Relaxed structures from a DFT study of a Ga vacancy near the interface of pseudomorphic Al0.25Ga0.75N on GaN(0001)

They can include metastable forms and reference structures, such as a clean host or a free molecule. Learned potentials proposed many of the starting structures, and made any amorphous part.

A periodic cell (Al20Ga139N160, net moment 1 μB), relaxed in r2SCAN:
319
Lattice="12.7344 0 0 0 11.0283 0 0 0 25.7721" pbc="T T T"
N 6.363 1.827 0.708
N 9.566 1.843 0.667
N 0.051 1.931 0.707
N 3.175 1.856 0.672
N 4.741 4.577 0.716
N 7.967 4.589 0.718
N 11.196 4.601 0.719
N 0.012 7.31 0.671
N 3.115 7.263 0.706
N 6.346 7.338 0.667
N 9.543 7.366 0.715
N 1.587 10.105 0.71
N 4.744 10.075 0.715
N 7.953 10.108 0.712
N 11.163 10.127 0.71
Ga 1.609 0.925 1.334
Ga 4.76 0.912 1.329
Ga 7.968 0.925 1.332
Ga 11.173 0.962 1.325
Ga 3.108 3.7 1.336
Ga 6.354 3.665 1.341
Ga 9.578 3.672 1.342
Ga 4.762 6.41 1.333
Ga 7.944 6.435 1.338
Ga 11.136 6.441 1.348
Ga 3.153 9.14 1.338
Ga 0.01 9.164 1.339
Ga 6.358 9.175 1.335
Ga 9.555 9.208 1.345
Ga 0.138 3.78 1.37
Ga 1.554 6.273 1.361
N 1.593 0.912 3.29
N 4.772 0.91 3.287
N 7.966 0.92 3.288
N 11.153 0.926 3.281
N 0.007 3.682 3.327
N 3.178 3.669 3.308
N 6.367 3.671 3.295
N 9.557 3.675 3.293
N 1.581 6.418 3.321
N 4.771 6.428 3.29
N 7.954 6.433 3.292
N 11.138 6.435 3.298
N 3.176 9.171 3.29
N 6.367 9.183 3.29
N 9.553 9.194 3.296
N 12.733 9.178 3.29
Ga 0.007 1.838 3.932
Ga 3.185 1.83 3.932
Ga 6.367 1.831 3.925
Ga 9.557 1.837 3.928
Ga 4.774 4.589 3.928
Ga 7.96 4.591 3.925
Ga 11.144 4.596 3.938
Ga 3.179 7.339 3.934
Ga 6.362 7.347 3.931
Ga 12.73 7.347 3.942
Ga 9.545 7.354 3.93
Ga 1.59 10.101 3.927
Ga 4.77 10.099 3.921
Ga 7.957 10.109 3.926
Ga 11.147 10.113 3.923
Ga 1.597 4.587 3.973
N 0.002 1.834 5.888
N 3.185 1.832 5.887
N 6.367 1.833 5.881
N 9.553 1.835 5.883
N 1.594 4.59 5.916
N 4.776 4.59 5.886
N 7.96 4.591 5.882
N 11.142 4.594 5.892
N 3.182 7.346 5.889
N 6.365 7.347 5.885
N 12.732 7.349 5.894
N 9.549 7.351 5.885
N 1.591 10.104 5.882
N 4.773 10.103 5.878
N 7.958 10.106 5.881
N 11.143 10.108 5.88
Ga 1.593 0.913 6.523
Ga 4.777 0.912 6.519
Ga 7.959 0.916 6.519
Ga 11.144 0.916 6.523
Ga 3.189 3.668 6.531
Ga 6.368 3.671 6.52
Ga 9.55 3.673 6.522
Ga 12.732 3.671 6.532
Ga 1.591 6.432 6.533
Ga 4.774 6.428 6.524
Ga 7.958 6.429 6.521
Ga 11.139 6.431 6.527
Ga 3.183 9.185 6.522
Ga 6.366 9.186 6.519
Ga 9.55 9.189 6.52
Ga 12.733 9.189 6.523
N 1.592 0.914 8.478
N 4.776 0.914 8.474
N 7.959 0.915 8.473
N 11.142 0.915 8.476
N 3.186 3.671 8.483
N 6.368 3.672 8.477
N 9.55 3.672 8.477
N 12.733 3.672 8.486
N 1.591 6.431 8.485
N 4.775 6.429 8.478
N 7.959 6.429 8.475
N 11.141 6.43 8.48
N -0.001 9.188 8.477
N 3.183 9.187 8.479
N 6.367 9.187 8.473
N 9.551 9.188 8.477
Ga 0 1.832 9.117
Ga 3.185 1.832 9.114
Ga 6.368 1.832 9.113
Ga 9.55 1.834 9.112
Ga 1.593 4.591 9.117
Ga 4.776 4.592 9.117
Ga 7.96 4.592 9.114
Ga 11.14 4.593 9.117
Ga 3.184 7.348 9.117
Ga 6.367 7.349 9.111
Ga 9.549 7.349 9.115
Ga 12.733 7.35 9.116
Ga 1.591 10.106 9.116
Ga 4.777 10.106 9.114
Ga 7.957 10.107 9.113
Ga 11.143 10.107 9.115
N 0 1.831 11.072
N 3.184 1.833 11.066
N 6.368 1.831 11.069
N 9.551 1.835 11.065
N 1.595 4.593 11.072
N 4.774 4.593 11.071
N 7.962 4.594 11.069
N 11.139 4.594 11.072
N -0.001 7.35 11.067
N 3.184 7.347 11.072
N 6.368 7.35 11.064
N 9.55 7.347 11.07
N 1.589 10.107 11.07
N 4.778 10.107 11.069
N 7.957 10.108 11.069
N 11.144 10.107 11.071
Ga 1.593 0.916 11.71
Ga 4.775 0.915 11.709
Ga 7.961 0.916 11.71
Ga 11.14 0.917 11.71
Ga 0 3.672 11.698
Ga 3.185 3.67 11.709
Ga 6.368 3.672 11.697
Ga 9.55 3.671 11.71
Ga 1.59 6.431 11.709
Ga 4.778 6.431 11.709
Ga 7.957 6.431 11.709
Ga 11.143 6.432 11.71
Ga -0.001 9.186 11.711
Ga 3.184 9.187 11.699
Ga 6.367 9.185 11.709
Ga 9.55 9.188 11.699
N -0.001 3.673 13.645
N 6.369 3.672 13.643
N 3.183 9.188 13.645
N 9.55 9.189 13.646
N 1.623 0.933 13.668
N 4.746 0.932 13.668
N 7.991 0.934 13.669
N 11.111 0.934 13.669
N 3.185 3.636 13.668
N 9.55 3.636 13.669
N 1.56 6.449 13.668
N 4.807 6.449 13.667
N 7.927 6.448 13.669
N 11.172 6.449 13.669
N -0.001 9.153 13.67
N 6.367 9.152 13.669
Ga 0 1.835 14.284
Al 3.185 1.832 14.271
Ga 6.368 1.835 14.286
Al 9.551 1.835 14.275
Ga 1.592 4.592 14.282
Ga 4.778 4.592 14.282
Ga 7.959 4.592 14.286
Ga 11.142 4.593 14.284
Al 6.367 7.35 14.274
Al -0.001 7.351 14.272
Ga 3.184 7.35 14.284
Ga 9.549 7.351 14.287
Ga 1.592 10.106 14.287
Ga 4.775 10.105 14.287
Ga 7.958 10.107 14.289
Ga 11.141 10.107 14.288
N 3.185 1.829 16.162
N 9.552 1.835 16.17
N 0 1.87 16.24
N 6.369 1.87 16.241
N 1.563 4.574 16.238
N 4.812 4.575 16.235
N 7.929 4.575 16.241
N 11.173 4.576 16.24
N 3.184 7.386 16.239
N 6.367 7.35 16.167
N 9.548 7.389 16.243
N 12.732 7.352 16.165
N 1.623 10.088 16.244
N 4.744 10.085 16.243
N 7.988 10.09 16.245
N 11.111 10.092 16.245
Ga 1.597 0.92 16.848
Ga 4.772 0.916 16.847
Al -0.001 3.673 16.835
Ga 3.191 3.662 16.832
Al 6.37 3.672 16.841
Ga 9.55 3.667 16.847
Ga 1.585 6.436 16.837
Ga 4.78 6.434 16.845
Ga 7.951 6.434 16.848
Ga 11.145 6.437 16.842
Al 3.183 9.186 16.845
Al 9.55 9.191 16.846
Ga 12.733 9.183 16.848
Ga 7.965 0.921 16.852
Ga 11.139 0.923 16.852
Ga 6.366 9.18 16.851
N -0.001 3.676 18.724
N 6.373 3.669 18.73
N 3.179 9.184 18.739
N 9.551 9.195 18.739
N 1.621 0.936 18.805
N 4.748 0.926 18.801
N 7.995 0.937 18.809
N 11.116 0.942 18.813
N 3.199 3.624 18.778
N 9.552 3.637 18.804
N 4.803 6.45 18.8
N 7.922 6.45 18.805
N 1.553 6.451 18.792
N 11.168 6.455 18.798
N 6.365 9.148 18.808
N 12.731 9.154 18.806
Al 3.19 1.83 19.402
Ga 6.366 1.84 19.416
Al 9.553 1.839 19.413
Ga 0.006 1.854 19.416
Ga 1.608 4.579 19.365
Ga 4.786 4.584 19.406
Ga 7.953 4.588 19.411
Ga 11.148 4.596 19.397
Ga 3.177 7.349 19.408
Al 6.361 7.347 19.41
Ga 9.543 7.362 19.408
Al 12.728 7.351 19.396
Ga 1.597 10.105 19.414
Ga 4.765 10.098 19.419
Ga 7.96 10.106 19.414
Ga 11.137 10.11 19.416
N 3.191 1.816 21.276
N 9.559 1.842 21.304
N 1.603 4.554 21.298
N 4.826 4.571 21.346
N 6.355 7.345 21.299
N 12.722 7.348 21.286
N 0.014 1.913 21.393
N 6.365 1.866 21.374
N 7.935 4.574 21.369
N 11.183 4.59 21.357
N 3.157 7.361 21.378
N 9.538 7.404 21.367
N 1.619 10.087 21.375
N 4.727 10.066 21.379
N 7.985 10.092 21.372
N 11.114 10.106 21.38
Al 0.048 3.741 21.918
Ga 1.557 6.372 21.91
Ga 1.615 0.929 21.97
Ga 4.761 0.908 21.985
Ga 7.968 0.926 21.976
Ga 11.155 0.947 21.98
Ga 3.209 3.647 22.012
Al 6.369 3.671 21.982
Ga 9.562 3.676 21.967
Ga 4.772 6.412 21.968
Ga 7.942 6.436 21.971
Ga 11.129 6.449 21.965
Ga -0.001 9.176 21.969
Al 3.166 9.159 21.981
Ga 6.36 9.173 21.975
Al 9.548 9.205 21.975
N 0.132 3.988 23.831
N 1.642 0.94 23.928
N 4.754 0.861 23.942
N 8.018 0.945 23.933
N 11.181 1.017 23.942
N 3.328 3.528 23.872
N 9.589 3.65 23.929
N 6.41 3.666 23.873
N 1.356 6.209 23.879
N 4.781 6.422 23.927
N 7.907 6.454 23.93
N 11.112 6.488 23.923
N 0 9.126 23.931
N 3.132 9.09 23.88
N 6.368 9.125 23.932
N 9.559 9.228 23.87
Al 3.216 1.847 24.528
Ga 6.364 1.828 24.521
Al 9.576 1.854 24.542
Ga 0.1 1.954 24.536
Ga 4.749 4.538 24.516
Ga 7.965 4.591 24.534
Ga 11.126 4.657 24.549
N 1.079 4.896 24.5
Ga 3.121 7.22 24.533
Al 6.339 7.33 24.539
Ga 9.51 7.391 24.533
Ga 4.751 10.043 24.532
Ga 1.588 10.098 24.531
Ga 7.952 10.115 24.531
Ga 11.161 10.145 24.53
Al 12.66 7.336 24.554

A periodic cell (Al20Ga139N160, charge +1, net moment 4 μB), relaxed in r2SCAN:
319
Lattice="12.7344 0 0 0 11.0283 0 0 0 25.7721" pbc="T T T"
N 3.182 1.824 0.674
N 6.367 1.841 0.71
N 9.55 1.84 0.665
N 12.733 1.829 0.72
N 4.785 4.599 0.716
N 7.957 4.597 0.711
N 11.135 4.6 0.719
N 3.191 7.359 0.716
N 6.366 7.352 0.666
N 9.548 7.354 0.712
N 12.721 7.357 0.674
N 1.592 10.106 0.713
N 4.777 10.106 0.712
N 7.96 10.109 0.71
N 11.136 10.108 0.712
N 1.591 4.595 0.956
Ga 4.782 0.914 1.349
Ga 7.963 0.92 1.342
Ga 11.125 0.916 1.349
Ga 3.227 3.643 1.346
Ga 9.539 3.667 1.348
Ga 7.952 6.438 1.346
Ga 1.584 6.487 1.346
Ga 6.37 9.183 1.345
Ga 1.595 0.915 1.358
Ga 6.376 3.673 1.358
Ga 12.69 3.651 1.361
Ga 4.786 6.439 1.356
Ga 11.138 6.44 1.358
Ga 3.187 9.199 1.36
Ga 9.545 9.19 1.356
Ga 12.728 9.196 1.35
N 1.592 0.918 3.302
N 4.774 0.918 3.297
N 7.96 0.92 3.293
N 11.137 0.919 3.297
N 3.189 3.669 3.301
N 6.367 3.676 3.303
N 9.548 3.674 3.297
N 12.726 3.672 3.31
N 1.588 6.442 3.301
N 4.777 6.434 3.301
N 7.955 6.434 3.296
N 11.141 6.435 3.302
N 3.183 9.191 3.304
N 6.367 9.187 3.295
N 9.549 9.19 3.303
N 12.732 9.19 3.298
Ga 3.185 1.831 3.948
Ga 6.368 1.836 3.94
Ga 9.547 1.837 3.944
Ga 12.731 1.83 3.946
Ga 1.591 4.595 3.935
Ga 4.78 4.597 3.944
Ga 7.958 4.596 3.942
Ga 11.133 4.597 3.946
Ga 3.188 7.355 3.945
Ga 6.369 7.354 3.945
Ga 9.546 7.353 3.943
Ga 12.727 7.356 3.948
Ga 1.59 10.107 3.945
Ga 4.778 10.108 3.942
Ga 7.957 10.111 3.939
Ga 11.139 10.109 3.942
N 3.183 1.837 5.893
N 6.366 1.837 5.89
N 9.549 1.838 5.892
N 12.733 1.837 5.892
N 1.591 4.595 5.885
N 4.774 4.595 5.891
N 7.958 4.595 5.891
N 11.141 4.595 5.892
N 3.183 7.352 5.891
N 6.366 7.352 5.893
N 9.549 7.352 5.891
N 12.733 7.352 5.894
N 1.59 10.108 5.892
N 4.775 10.109 5.89
N 7.957 10.109 5.889
N 11.141 10.109 5.891
Ga 1.59 0.918 6.534
Ga 4.776 0.918 6.533
Ga 7.957 0.918 6.532
Ga 11.14 0.918 6.533
Ga -0.001 3.676 6.532
Ga 3.182 3.676 6.532
Ga 6.367 3.675 6.533
Ga 9.548 3.675 6.533
Ga 1.591 6.432 6.532
Ga 4.775 6.433 6.533
Ga 7.958 6.433 6.533
Ga 11.14 6.433 6.533
Ga 3.183 9.191 6.534
Ga 6.367 9.191 6.532
Ga 9.549 9.19 6.532
Ga 12.732 9.191 6.534
N 1.59 0.919 8.482
N 4.774 0.919 8.482
N 7.957 0.919 8.482
N 11.141 0.919 8.482
N -0.001 3.676 8.483
N 3.182 3.676 8.481
N 6.366 3.676 8.484
N 9.549 3.676 8.482
N 1.591 6.432 8.481
N 4.774 6.433 8.482
N 7.958 6.433 8.482
N 11.141 6.433 8.482
N 3.182 9.19 8.485
N 6.366 9.19 8.482
N 9.549 9.19 8.484
N 12.733 9.19 8.483
Ga 3.183 1.838 9.119
Ga 6.366 1.836 9.122
Ga 9.549 1.838 9.12
Ga 12.733 1.837 9.122
Ga 1.592 4.595 9.122
Ga 4.773 4.595 9.122
Ga 7.959 4.595 9.122
Ga 11.14 4.595 9.122
Ga -0.001 7.352 9.12
Ga 3.182 7.35 9.122
Ga 6.366 7.352 9.119
Ga 9.549 7.351 9.122
Ga 1.589 10.109 9.122
Ga 4.776 10.11 9.122
Ga 7.957 10.11 9.121
Ga 11.142 10.11 9.122
N -0.001 1.835 11.075
N 3.182 1.838 11.07
N 6.366 1.835 11.075
N 9.55 1.838 11.07
N 1.593 4.596 11.075
N 4.772 4.596 11.075
N 7.96 4.596 11.075
N 11.139 4.596 11.075
N 3.182 7.349 11.075
N 9.55 7.349 11.075
N -0.001 7.352 11.07
N 6.366 7.352 11.069
N 1.588 10.111 11.075
N 4.777 10.11 11.075
N 7.955 10.11 11.074
N 11.144 10.11 11.075
Ga 1.592 0.92 11.713
Ga 4.773 0.92 11.713
Ga 7.959 0.919 11.712
Ga 11.14 0.92 11.713
Ga 3.182 3.674 11.713
Ga 6.366 3.676 11.701
Ga 9.549 3.674 11.713
Ga 12.733 3.676 11.702
Ga 1.589 6.434 11.713
Ga 4.776 6.434 11.713
Ga 7.956 6.434 11.712
Ga 11.143 6.434 11.713
Ga 3.183 9.19 11.701
Ga 6.366 9.188 11.712
Ga 9.549 9.19 11.701
Ga 12.733 9.188 11.713
N 6.365 3.676 13.648
N 12.733 3.676 13.65
N 3.182 9.19 13.648
N 9.549 9.19 13.648
N 1.621 0.937 13.673
N 4.743 0.937 13.672
N 7.989 0.937 13.671
N 11.11 0.937 13.672
N 3.182 3.64 13.673
N 9.549 3.64 13.672
N 1.56 6.45 13.673
N 4.805 6.451 13.673
N 7.927 6.451 13.671
N 11.172 6.451 13.673
N 6.366 9.154 13.671
N 12.733 9.154 13.672
Al 3.183 1.838 14.273
Ga 6.366 1.838 14.284
Al 9.549 1.838 14.272
Ga 12.733 1.838 14.285
Ga 1.59 4.594 14.286
Ga 4.774 4.594 14.285
Ga 7.957 4.595 14.284
Ga 11.141 4.594 14.285
Al -0.001 7.352 14.273
Ga 3.182 7.352 14.285
Al 6.367 7.352 14.272
Ga 9.549 7.353 14.284
Ga 1.591 10.108 14.284
Ga 4.774 10.109 14.284
Ga 7.958 10.109 14.285
Ga 11.14 10.108 14.284
N 3.183 1.838 16.169
N 9.549 1.837 16.167
N 6.367 1.873 16.242
N 12.733 1.874 16.245
N 1.56 4.577 16.246
N 4.805 4.577 16.244
N 7.926 4.577 16.242
N 11.172 4.577 16.245
N 0 7.352 16.169
N 3.182 7.388 16.244
N 6.367 7.353 16.167
N 9.549 7.388 16.242
N 1.622 10.09 16.241
N 4.744 10.091 16.242
N 7.989 10.092 16.243
N 11.11 10.091 16.242
Ga 1.597 0.92 16.838
Ga 4.77 0.921 16.841
Ga 7.963 0.922 16.843
Ga 11.133 0.921 16.84
Ga 3.183 3.668 16.841
Al 6.367 3.675 16.837
Ga 9.547 3.668 16.839
Al 12.733 3.676 16.839
Ga 1.585 6.437 16.841
Ga 4.782 6.437 16.838
Ga 7.952 6.437 16.842
Ga 11.145 6.438 16.838
Al 3.183 9.191 16.837
Ga 6.367 9.183 16.842
Al 9.549 9.19 16.839
Ga 12.733 9.185 16.84
N -0.001 3.676 18.739
N 6.368 3.675 18.731
N 3.183 9.192 18.732
N 9.548 9.19 18.733
N 1.624 0.934 18.798
N 4.743 0.937 18.801
N 7.991 0.938 18.803
N 11.106 0.937 18.8
N 3.182 3.638 18.808
N 9.547 3.637 18.8
N 1.558 6.452 18.808
N 4.81 6.454 18.798
N 7.925 6.452 18.802
N 11.172 6.454 18.797
N 6.367 9.152 18.802
N 12.732 9.153 18.801
Al 3.183 1.831 19.393
Ga 6.367 1.844 19.402
Al 9.549 1.838 19.401
Ga 12.733 1.835 19.389
Ga 1.587 4.592 19.39
Ga 4.786 4.595 19.392
Ga 7.952 4.592 19.4
Ga 11.139 4.596 19.389
Ga 3.189 7.362 19.392
Al 6.368 7.354 19.4
Ga 9.548 7.36 19.401
Al 12.728 7.355 19.393
Ga 1.596 10.103 19.401
Ga 4.771 10.105 19.4
Ga 7.963 10.107 19.402
Ga 11.134 10.105 19.4
N 3.181 1.83 21.285
N 9.551 1.84 21.295
N 11.168 4.582 21.35
N 6.368 7.353 21.294
N 12.726 7.353 21.285
N 0.001 1.867 21.35
N 6.365 1.877 21.365
N 1.56 4.576 21.386
N 4.812 4.581 21.353
N 7.925 4.577 21.363
N 3.19 7.391 21.354
N 9.549 7.391 21.365
N 1.623 10.086 21.366
N 4.742 10.088 21.363
N 7.991 10.092 21.364
N 11.107 10.09 21.363
Ga 3.188 3.666 21.926
Al 12.724 3.67 21.911
Ga 1.585 6.442 21.926
Ga 1.597 0.918 21.959
Ga 4.77 0.919 21.959
Ga 7.964 0.924 21.964
Ga 11.134 0.921 21.959
Al 6.367 3.676 21.961
Ga 9.548 3.671 21.959
Ga 4.784 6.438 21.956
Ga 7.952 6.437 21.962
Ga 11.144 6.438 21.959
Al 3.184 9.189 21.962
Ga 6.368 9.184 21.962
Al 9.547 9.191 21.964
Ga 12.729 9.183 21.959
N 3.407 3.504 23.849
N 12.523 3.554 23.79
N 1.554 6.711 23.849
N 1.625 0.928 23.926
N 4.751 0.925 23.923
N 7.995 0.942 23.925
N 11.102 0.935 23.923
N 9.542 3.639 23.923
N 6.377 3.675 23.86
N 4.819 6.458 23.923
N 7.923 6.454 23.924
N 11.166 6.458 23.925
N 6.372 9.149 23.924
N 3.189 9.198 23.862
N 9.546 9.191 23.861
N 12.722 9.163 23.924
Ga 6.372 1.841 24.531
Al 9.548 1.841 24.539
Ga 7.956 4.601 24.534
Al 6.377 7.358 24.541
Ga 9.536 7.364 24.533
Ga 1.592 10.093 24.534
Ga 4.787 10.098 24.534
Ga 7.962 10.112 24.53
Ga 11.122 10.11 24.534
Ga 0.007 1.795 24.555
Al 3.186 1.769 24.564
Ga 4.819 4.623 24.551
Ga 11.109 4.624 24.555
Ga 3.23 7.372 24.551
Al 12.674 7.384 24.564

A periodic cell (Al20Ga139N160, charge +2, net moment 3 μB), relaxed in r2SCAN:
319
Lattice="12.7344 0 0 0 11.0283 0 0 0 25.7721" pbc="T T T"
N -0.001 1.828 0.72
N 3.183 1.823 0.675
N 6.367 1.841 0.711
N 9.551 1.84 0.667
N 4.786 4.598 0.717
N 7.957 4.596 0.712
N 11.135 4.599 0.72
N 3.192 7.358 0.717
N 6.367 7.351 0.668
N 9.549 7.354 0.713
N 12.722 7.357 0.675
N 1.592 10.105 0.714
N 4.777 10.106 0.713
N 7.96 10.108 0.711
N 11.136 10.108 0.713
N 1.592 4.594 0.959
Ga 4.783 0.913 1.344
Ga 7.964 0.92 1.337
Ga 11.126 0.915 1.344
Ga 3.229 3.642 1.341
Ga 9.54 3.667 1.343
Ga 7.953 6.437 1.341
Ga 1.585 6.488 1.342
Ga 6.371 9.182 1.34
Ga 12.728 9.195 1.346
Ga 1.596 0.914 1.354
Ga 12.689 3.65 1.357
Ga 6.377 3.672 1.353
Ga 4.786 6.439 1.351
Ga 11.138 6.439 1.354
Ga 3.188 9.199 1.355
Ga 9.546 9.19 1.352
N 1.592 0.918 3.302
N 4.774 0.918 3.296
N 7.959 0.92 3.293
N 11.137 0.919 3.297
N 3.189 3.669 3.3
N 6.367 3.675 3.303
N 9.547 3.674 3.296
N 12.725 3.671 3.31
N 1.588 6.442 3.3
N 4.777 6.434 3.301
N 7.955 6.434 3.296
N 11.141 6.435 3.302
N 3.183 9.191 3.304
N 6.366 9.187 3.295
N 9.548 9.19 3.303
N 12.731 9.19 3.298
Ga 3.184 1.83 3.943
Ga 6.367 1.836 3.935
Ga 9.547 1.837 3.939
Ga 12.73 1.83 3.94
Ga 1.591 4.595 3.93
Ga 4.779 4.597 3.939
Ga 7.957 4.596 3.936
Ga 11.133 4.597 3.94
Ga 3.187 7.355 3.939
Ga 6.368 7.353 3.94
Ga 9.545 7.353 3.938
Ga 12.726 7.356 3.943
Ga 1.589 10.106 3.939
Ga 4.777 10.108 3.936
Ga 7.956 10.11 3.934
Ga 11.138 10.109 3.937
N 0 1.836 5.891
N 3.184 1.837 5.891
N 6.367 1.837 5.888
N 9.55 1.838 5.89
N 1.592 4.595 5.883
N 4.775 4.594 5.889
N 7.959 4.595 5.889
N 11.141 4.595 5.891
N -0.001 7.352 5.892
N 3.184 7.351 5.89
N 6.367 7.352 5.891
N 9.55 7.352 5.89
N 1.591 10.108 5.89
N 4.776 10.108 5.889
N 7.958 10.109 5.887
N 11.142 10.109 5.889
Ga 1.593 0.917 6.53
Ga 4.778 0.917 6.529
Ga 7.96 0.918 6.528
Ga 11.142 0.918 6.53
Ga 0.001 3.676 6.528
Ga 3.184 3.676 6.528
Ga 6.369 3.674 6.529
Ga 9.55 3.675 6.53
Ga 1.593 6.431 6.528
Ga 4.777 6.432 6.53
Ga 7.96 6.432 6.53
Ga 11.142 6.433 6.53
Ga 0 9.191 6.53
Ga 3.185 9.19 6.53
Ga 6.369 9.19 6.529
Ga 9.551 9.19 6.529
N 1.59 0.919 8.48
N 4.774 0.918 8.479
N 7.957 0.919 8.479
N 11.141 0.919 8.479
N 3.181 3.676 8.478
N 6.365 3.676 8.481
N 9.549 3.676 8.479
N 12.733 3.676 8.48
N 1.59 6.432 8.478
N 4.773 6.433 8.479
N 7.957 6.433 8.48
N 11.14 6.433 8.479
N 3.182 9.19 8.482
N 6.365 9.19 8.479
N 9.549 9.19 8.481
N 12.732 9.19 8.48
Ga 3.18 1.838 9.12
Ga 6.364 1.836 9.122
Ga 9.547 1.838 9.12
Ga 12.731 1.837 9.122
Ga 1.589 4.596 9.123
Ga 4.77 4.595 9.122
Ga 7.956 4.596 9.122
Ga 11.138 4.595 9.122
Ga 3.18 7.35 9.122
Ga 6.363 7.352 9.12
Ga 9.547 7.351 9.122
Ga 12.731 7.352 9.12
Ga 1.587 10.11 9.123
Ga 4.773 10.11 9.122
Ga 7.954 10.11 9.122
Ga 11.14 10.11 9.123
N -0.001 1.835 11.072
N 3.183 1.838 11.066
N 6.366 1.835 11.071
N 9.55 1.838 11.066
N 1.593 4.596 11.072
N 4.772 4.596 11.072
N 7.96 4.596 11.072
N 11.139 4.596 11.072
N 3.182 7.349 11.072
N 9.55 7.349 11.072
N -0.001 7.352 11.067
N 6.366 7.352 11.066
N 1.589 10.11 11.072
N 4.777 10.11 11.072
N 7.955 10.11 11.071
N 11.144 10.11 11.072
Ga 1.594 0.92 11.717
Ga 4.774 0.919 11.717
Ga 7.961 0.919 11.716
Ga 11.142 0.919 11.717
Ga 0.001 3.676 11.706
Ga 3.184 3.674 11.717
Ga 6.368 3.675 11.706
Ga 9.552 3.674 11.717
Ga 1.591 6.433 11.717
Ga 4.778 6.433 11.717
Ga 7.958 6.433 11.716
Ga 11.145 6.433 11.717
Ga 0.001 9.188 11.717
Ga 3.185 9.189 11.706
Ga 6.368 9.188 11.717
Ga 9.551 9.19 11.705
N -0.001 3.676 13.648
N 6.366 3.676 13.646
N 3.183 9.19 13.646
N 9.549 9.19 13.646
N 1.621 0.937 13.671
N 4.743 0.937 13.67
N 7.988 0.937 13.669
N 11.111 0.937 13.67
N 3.182 3.64 13.671
N 9.549 3.64 13.67
N 1.56 6.45 13.671
N 4.805 6.451 13.671
N 7.927 6.451 13.669
N 11.172 6.451 13.671
N 6.366 9.155 13.669
N 12.733 9.154 13.67
Al 3.182 1.838 14.277
Ga 6.365 1.838 14.29
Al 9.549 1.838 14.276
Ga 12.732 1.838 14.29
Ga 1.59 4.595 14.291
Ga 4.774 4.594 14.29
Ga 7.957 4.595 14.289
Ga 11.141 4.595 14.29
Ga 3.182 7.352 14.29
Al 6.366 7.352 14.276
Ga 9.548 7.353 14.289
Al 12.733 7.352 14.277
Ga 1.59 10.108 14.289
Ga 4.774 10.109 14.29
Ga 7.957 10.109 14.29
Ga 11.14 10.109 14.289
N 3.184 1.838 16.169
N 9.549 1.837 16.167
N 6.367 1.873 16.242
N 12.733 1.874 16.244
N 1.56 4.577 16.246
N 4.805 4.577 16.244
N 7.927 4.578 16.241
N 11.172 4.577 16.244
N 0 7.352 16.169
N 3.182 7.388 16.244
N 6.367 7.353 16.167
N 9.549 7.388 16.241
N 1.622 10.091 16.241
N 4.744 10.091 16.242
N 7.989 10.092 16.243
N 11.11 10.091 16.242
Ga 1.598 0.92 16.843
Ga 4.771 0.921 16.846
Ga 7.964 0.922 16.848
Ga 11.133 0.921 16.844
Ga 3.183 3.668 16.846
Al 6.368 3.675 16.841
Ga 9.548 3.668 16.844
Al 12.733 3.676 16.843
Ga 1.585 6.437 16.845
Ga 4.783 6.437 16.843
Ga 7.952 6.437 16.846
Ga 11.146 6.438 16.843
Ga -0.001 9.184 16.845
Al 3.183 9.191 16.841
Ga 6.367 9.183 16.847
Al 9.549 9.19 16.843
N 0 3.676 18.74
N 6.368 3.675 18.733
N 3.183 9.192 18.733
N 9.548 9.19 18.734
N 1.625 0.934 18.799
N 4.744 0.937 18.802
N 7.991 0.938 18.805
N 11.106 0.937 18.801
N 3.183 3.638 18.808
N 9.547 3.637 18.801
N 1.558 6.452 18.808
N 4.811 6.454 18.799
N 7.925 6.452 18.803
N 11.172 6.454 18.798
N 6.367 9.152 18.804
N 12.733 9.154 18.802
Al 3.183 1.831 19.397
Ga 6.367 1.844 19.405
Al 9.549 1.838 19.404
Ga 12.733 1.835 19.392
Ga 1.587 4.593 19.393
Ga 4.786 4.595 19.396
Ga 7.952 4.592 19.403
Ga 11.139 4.596 19.392
Ga 3.189 7.362 19.395
Al 6.369 7.354 19.403
Ga 9.548 7.36 19.404
Al 12.728 7.355 19.396
Ga 1.596 10.104 19.404
Ga 4.771 10.105 19.404
Ga 7.963 10.107 19.405
Ga 11.134 10.105 19.403
N 3.181 1.83 21.287
N 9.551 1.84 21.297
N 6.368 7.353 21.296
N 12.727 7.353 21.287
N 0.002 1.867 21.352
N 6.365 1.876 21.367
N 1.56 4.577 21.387
N 4.812 4.581 21.355
N 7.925 4.577 21.365
N 11.169 4.582 21.352
N 3.19 7.39 21.355
N 9.549 7.391 21.366
N 1.623 10.086 21.368
N 4.742 10.089 21.365
N 7.991 10.092 21.366
N 11.107 10.09 21.365
Ga 3.188 3.666 21.928
Al 12.725 3.671 21.913
Ga 1.586 6.442 21.928
Ga 1.597 0.918 21.96
Ga 4.77 0.919 21.96
Ga 7.965 0.923 21.965
Ga 11.135 0.921 21.96
Al 6.368 3.676 21.962
Ga 9.548 3.671 21.96
Ga 4.785 6.438 21.957
Ga 7.952 6.437 21.963
Ga 11.145 6.438 21.959
Al 3.185 9.189 21.962
Ga 6.369 9.184 21.963
Al 9.548 9.191 21.965
Ga 12.729 9.183 21.96
N 12.526 3.555 23.792
N 1.626 0.927 23.928
N 4.752 0.925 23.925
N 7.995 0.942 23.927
N 11.103 0.935 23.925
N 3.405 3.505 23.851
N 9.543 3.639 23.925
N 6.377 3.675 23.862
N 4.82 6.458 23.925
N 7.923 6.454 23.926
N 11.166 6.458 23.927
N 1.555 6.709 23.851
N 6.373 9.149 23.926
N 3.189 9.197 23.864
N 9.546 9.191 23.863
N 12.723 9.162 23.926
Ga 6.372 1.841 24.528
Al 9.549 1.841 24.538
Ga 4.819 4.623 24.549
Ga 7.956 4.601 24.531
Ga 3.23 7.372 24.549
Al 6.378 7.358 24.539
Ga 9.536 7.363 24.531
Ga 1.592 10.093 24.531
Ga 4.787 10.099 24.532
Ga 7.962 10.112 24.528
Ga 11.123 10.11 24.532
Ga 0.007 1.795 24.553
Al 3.186 1.769 24.562
Ga 11.11 4.624 24.553
Al 12.675 7.384 24.562
